First-principles data

| crystal | space group | system | theory | calculated E_gap [eV] |
|---|---|---|---|---|
| MoZn3Ga3 | R-3m | - | HSEsol | 0.00 |
| Cd3 O5 Sr2 | #71 | lattice parameters set to Sr2Zn3O5 values | mBEEF | 0.00 |